When SnGe4C (Imm2) (at p = 3 GPa) is calculated with OFR2, the computed E_gap is 0.00 eV. When fluorite-type mercury difluoride is calculated with rev-vdW-DF2, the E_f is -1.47 eV atom⁻¹. In the lab, it shows a formation enthalpy of -1.46 eV/atom (cubic, 298 K).